Calculated properties

Task: estimate the rev-vdW-DF2 result for the reaction SiH2Cl2* → SiH2Cl* + Cl* on Ni-terminated δ-Ni2Si(100) (axes b < a < c) precovered with 2.9 PF3 per nm² (1.05 nm² cell) (remark: this method missed its lab check on clean surfaces' barriers; the layer rearranges into a higher form than its reference, and a lower one may exist; it may split as it lands; the barrier may be too low, as DFT didn't follow the whole path).
Answer: energy barrier for the surface reaction from the adsorbed initial state 0.57 eV

Task: estimate the HSE06 hybrid DFT result for an O atom (bonded to 2 Si at 1.61 to 1.63 Å with an angle of 150°; 2.5 Å from the defect's centre; 0.2 Å into the amorphous SiO2 from the interface) at interstitial H (charge +1; 1.3 Å into the Si from the interface) in a stack of SiO2/Si(110) (remark: one small model of the interface).
Answer: ground-state IAO charge of O -0.89 e

Task: estimate the DD-PBE0 on HSE06 geometries result for a tantalum-on-hafnium substitution adjacent to the hydrogen interstitial in o-hafnium oxide in Pca2_1 (charge -1, spin 1/2, about C1 symmetry, nucleus: Ta with 1 H at 1.82 Å and 7 O at 2.02 to 2.73 Å, part of the defect and with the most spin) (remark: transition-metal guests' couplings missed their lab check; the electron may be partly the host's own; the orbital term is left out, and may be large; the isotropic part lacks core polarization).
Answer: axial component b of the ¹⁸¹Ta hyperfine tensor (A∥ = A_iso + 2b) 54.2 MHz

Q: What does HSE06 on r2SCAN geometries give for an O atom (bonded to 2 In and 1 Ga; 2.68 Å from the defect) at an O vacancy holding two H (charge 0; as two H on metals; the missing O was bonded to 2 In and 2 Ga; nearest metals Ga at 2.0 Å, Ga at 2.0 Å, In at 2.6 Å, In at 2.6 Å and Ga at 3.5 Å) in amorphous In-Ga oxide (In:Ga = 2:1) (remark: such values missed their lab check; a learned potential made the glass)?
A: The oxygen-17 quadrupolar coupling C_Q is 5.64 MHz.

Task: estimate the r2SCAN meta-GGA result for H_O in a-InGaSnZnO (In:Ga:Sn:Zn = 2:1:1:2) (H attached to both Sn (1.77 Å) and In (2.42 Å), 2.62 Å from the closest O, charge state q = +1) (remark: a learned potential made the glass; this method's wavenumbers just missed their lab check).
Answer: largest harmonic wavenumber of the hydrogen vibrations 1627 1/cm and Bader charge on H -0.42 e

Q: What does r2SCAN ΔSCF on r2SCAN+rVV10 geometries give for a surface Al atom (bonded to F and 3 N; 1.7 Å below the adsorbate-free surface's top heavy atom; one of 3 alike) beside intact adsorbed SiMe3Cl on (0001)-oriented AlN with three-quarters of a monolayer of fluorine atoms, referenced to the topmost aluminum layer (adsorption density 1.00 nm⁻²) (remark: its lab check passed, but had no case like this; the slab has an unscreened polarization field; the slab's own field lowers the top's lines by roughly 0.55 eV against the substrate's; at best metastable, as a reacted form is lower; a bond of the surface opens)?
A: The Al 2p3/2 CLS relative to the substrate component is -0.31 eV and the Al 2p3/2 initial-state shift vs. the substrate line is -0.69 eV.

Q: What does DFT (PBEsol) give for the Ruddlesden–Popper (RP) compound Ca3Hf2O7 ((001)-oriented film, 0% biaxial strain, Cmc2₁, axes of the ideal RP cell with a ≤ b) (remark: the same calculation in r2SCAN+rVV10 missed its lab check; r2SCAN+rVV10 missed a lab check of how strain shifts anatase's soft mode)?
A: The frequency of the soft mode polarized along a is 164 1/cm, the soft-mode frequency (E ∥ b) is 164 1/cm, the ratio of the soft-mode dielectric strength to the ionic permittivity along a is 0.10 and the soft-mode share of the b-axis lattice permittivity is 0.10.

Task: estimate the r2SCAN meta-GGA result for an O atom (bonded to 2 Ga and 1 Zn; 3.64 Å from the defect) at an O vacancy (charge +2; the missing O was bonded to 1 Ga and 3 Zn; nearest metals Zn at 1.7 Å, Zn at 2.4 Å, Ga at 2.4 Å, Zn at 3.0 Å and Ga at 3.3 Å) in amorphous In-Ga-Zn oxide (In:Ga:Zn = 1:1:2) (remark: not checked against measurements; a learned potential made the glass; includes a lasting rearrangement of the glass; without the cell's charged background, about 0.2 eV higher per unit of positive charge; with the core hole its sign may differ).
Answer: initial-state O 1s core-level binding energy shift relative to the O average in the defect-free film -0.17 eV and O 1s binding energy shift in the initial-state approximation, relative to the same atom without the defect -0.07 eV

Q: What does PBEsol on r2SCAN+rVV10 geometries give for a ferroelectric Pca2_1 HfO2(001) film sandwiched between Ti-terminated TiN(111) electrodes under short-circuit conditions (8 cation planes thick, rock-salt TiN strained to fit the film, abrupt single-domain model, polarization counted from cubic fluorite, with 1/2 O removed and 1/2 F added for each outermost cation at its top interface, polarized away from the top interface) (remark: not checked against measurements; includes any change in the interface's reconstruction)?
A: The energy change from the stoichiometric interface (relative to O2 and F2 at 0 K, uncorrected) is 0.92 eV per O replaced.

Task: estimate the r2SCAN+rVV10 result for the band of the wag of NH2 bonded to Ru and Si (one mode per cell) at the reacting site after the step Ru(dmbd)(CO)3 → Ru(dmbd)(CO)2* + CO (dmbd = 2,3-dimethylbutadiene) on β-Si3N4(0001) surface terminated with 6.0 NH2 and 6.0 NH per nm² (in-plane cell area of 1.5 nm²) (remark: not checked against measurements; the product may have lower forms).
Answer: IR intensity per cell from the dynamic dipole normal to the surface 68 km/mol

Task: estimate the rev-vdW-DF2 result for the surface reaction Mo((CH3)3CN)2(N(CH3)2)2* -> Mo(CH3C(CH2)(CH3)N)((CH3)3CN)(N(CH3)2)2* + H* on CO/Mo(110) at 9.1 CO per nm² (in-plane cell area 1.75 nm²) (remark: this method missed its lab check on clean surfaces' barriers; the barrier may be far too high, as the path may not begin at the reactant's lowest pose).
Answer: energy barrier for the surface reaction from the adsorbed initial state 1.64 eV and apparent activation barrier, referenced to the gas-phase reactant 0.41 eV

Q: What does PBEsol on HSE06 geometries give for a carbon-on-oxygen substitution adjacent to a gallium-on-zirconium substitution in m-zirconia (charge 0, spin 1/2, on the O site with 3 Zr at a mean 2.09 Å, about C1 symmetry, nucleus: C with 1 O at 1.43 Å, 1 Ga at 1.92 Å and 2 Zr at 2.21 to 2.76 Å, part of the defect and with the most spin) (remark: this charge is never the stable one)?
A: The isotropic ¹³C hyperfine coupling constant is 77.6 MHz, the axial component b of the carbon-13 hyperfine tensor (A∥ = a + 2b) is 60.4 MHz and the net unpaired spin inside the atomic Voronoi polyhedron is 0.661 electrons.

Q: What does r2SCAN on HSE06 geometries give for a gallium-on-indium substitution adjacent to a nitrogen-on-oxygen substitution in bixbyite indium oxide (charge +2, spin 1/2, on the In site with 6 O at a mean 2.19 Å, about C1 symmetry, nucleus: In with 5 O at 2.10 to 2.17 Å, 3.04 Å from the atom with the most spin) (remark: the isotropic part lacks core polarization)?
A: The ¹¹⁵In isotropic hyperfine constant is -25.7 MHz and the ¹¹⁵In anisotropic HF coupling A_aniso (A∥ = A_iso + 2A_aniso) is 3.81 MHz.

Q: What does r2SCAN meta-GGA give for Ge (Fd-3m) substitutionally doped with 1.4×10²¹ cm⁻³ V (3.12 at.%) (periodically repeated neutral dopants, lattice constants fixed at the undoped r2SCAN values, no SOC, L-point conduction band edge) (remark: the same calculation in HSE06 missed its lab check)?
A: The optical band gap widening (undoped host, same hole concentration, jellium background) is 0.916 eV, the optical effective mass m*_opt of the dopant-free host with as many holes and a uniform neutralizing background is 0.318 m0 and the unscreened plasmon energy of the undoped host at matched hole density in a homogeneous neutralizing background is 2.43 eV.

Task: estimate the TASK result for H_i at the SiO2/Al0.25Ga0.75N interface for both polarities of Al0.25Ga0.75N (2.6 Å into Al0.25Ga0.75N from interface 2, N face (000-1) of Al0.25Ga0.75N against SiO2, bonded to 1 N at charge +1 and to 3 Al at charge -1) (remark: one site in one model; its depth differs with its charge; the same calculation in HSE06 missed its lab check).
Answer: +1/-1 trap level above the Al0.25Ga0.75N valence band edge 2.68 eV

Task: estimate the harmonic transition-state theory on r2SCAN+rVV10//rev-vdW-DF2 result for the dissociation step *CHCCHCH(O)CCHC → *CHCCH(O)CHCCH + *C on the (100) facet of Rh (remark: the same calculation in rev-vdW-DF2 missed its lab check on barriers).
Answer: lg(k_fwd/s⁻¹) at 200 °C 4.5, lg(k_fwd/s⁻¹) at 300 °C 6.0, lg(k_fwd/s⁻¹) at 400 °C 7.1 and log₁₀(k_−1/s⁻¹), reverse step, per site with θ = 1 for each reacting adsorbate, T = 300 °C -4.4